Calculations on the AgAl3(001) surface (P2/c) (film thickness 12.1 Å) with r2SCAN yield a surface energy γ of 0.79 J/m2.
With PBE+D3(BJ), we obtain for a neutral Se-on-W antisite in WSe2 (P63/mmc) (under -1.2% of biaxial strain in the (0001) plane, 24-atom cell) a mean outward displacement of first-shell atoms from the defect site of 0.082 Å and a maximum host-atom displacement of 0.154 Å.
Calculations on an O substitutional on N (O_N) (site 1 of 2) in Hf5C2N3 (C2/m) (1 out of 9) with PBE yield a density of states within about 0.4 eV of the Fermi energy of 0.234 states/eV per atom.
As measured, BaF2 (Fm-3m) has a surface energy of 0.28 J/m² (experimental). Calculations on the (001) surface of orthorhombic BaF2 (Pnma) (8.0 Å film) with PBE yield a surface energy γ of 0.35 J/m2.
With r2SCAN, we obtain for Co4Ni3Cu5 (Pmm2) a density of states within about 0.4 eV of the Fermi energy of 0.791 states/eV per atom, a spin polarization P close to the Fermi level of -61.61 % and a max. atomic spin moment ms of 1.990 Bohr magnetons.
Calculations on the rocksalt MnO(110) surface (film thickness 6.3 Å) with PBE (remark: not the ground state) yield a density of states within about 0.2 eV of the Fermi energy of 0.560 states/eV per atom, a spin polarization P close to the Fermi level of 31.82 % and a max. atomic spin moment ms of 4.388 Bohr magnetons.
Calculations on a film, in (010) orientation, of Ta2O5 (approx. thickness 13 Å, Se instead of the outermost O) with PBEsol yield a workfunction of 4.41 eV.
With PBEsol, we obtain for the AgAu2(010) surface (Immm) (film thickness 8.2 Å) a mean nearest-neighbour (NN) spacing of 2.837 Å, a film thickness t from the outermost nuclear positions of 6.060 Å and a smallest interatomic separation of 2.820 Å.
Calculations on Ca2SiCO6 (R32) with PBEsol+D3 yield a transverse wave speed cT in a polycrystalline solid of 3.270 km/s and a Debye temperature from elastic constants of 467.5 K.
With PBE, we obtain for the (100) surface of Si2GeSn (Pmma) (8.0 Å film, hydrogen-capped) an ionization potential (IP) of 4.41 eV.
Calculations on a Ta substitutional on Pb (Ta_Pb) in PbSi3C4 (P3m1) (1 out of 4) with PBE yield a ΔE_sub of -3.76 eV.
Calculations on Fe3Ni2 (Fmmm) with PBE yield a softest optical mode frequency at q = 0 (negative if unstable) of 66.48 1/cm.
Calculations on the η-AuSn4(001) surface (Ccce) (film thickness 9.8 Å) with PBEsol yield a density of states within about 0.2 eV of the Fermi energy of 0.450 states/eV per atom.
With RPBE+SOC, we obtain for V3Ga (Cmmm) a density of states within about 0.2 eV of the Fermi energy of 1.146 states/eV per atom and a mean Fermi velocity ⟨vF⟩ of 2.790 10⁵ m/s.
Calculations on the MnNiAl2(110) surface (P4/mmm) (film thickness 5.9 Å) with LDA yield a surface energy γ of 2.17 J/m2.
Calculations on the (010) surface of Ca2PtZn (Amm2) (4.2 Å film) with BLYP yield a computed band gap Eg of 0.00 eV.
With PBE, we obtain for a neutral N interstitial in W3MoB8 (P3m1) (48-atom cell) a maximum host-atom displacement of 0.353 Å.
Calculations on InGaAlP3 (Cm) with PBE yield a ΔHf of -0.42 eV atom⁻¹.
Calculations on Pb substituting for Nb (site 1 of 2) in Ta2Nb4CN2 (C2) (25% Pb) with optB86b-vdW yield a density of states within about 0.4 eV of the Fermi energy of 0.474 states/eV per atom.
With optB88-vdW, we obtain for the AuCd(11-20) surface (R-3m) (film thickness 10.5 Å) a density of states within about 0.2 eV of the Fermi energy of 0.409 states/eV per atom.
Calculations on a neutral C-site vacancy (V_C) (next to 2 Ta and 4 Ti) in TiTaC2 (P4/mmm) (32 atoms/cell) with PBE yield a density of states within about 0.4 eV of the Fermi energy of 0.294 states/eV per atom.
With PBE, we obtain for the WAlN2(11-20) surface (P3m1) (film thickness 6.0 Å) an electron affinity of 3.48 eV.
With PBEsol+D3, we obtain for the InAl2BP4(11-20) surface (P3m1) (film thickness 9.4 Å) (remark: doubtful: it includes the strain energy of another functional's geometry) a surface energy γ of 0.58 J/m2.
With PBE, we obtain for a 2D form of GeSb2Te4 (remark: doubtful) an electron affinity of 4.10 eV.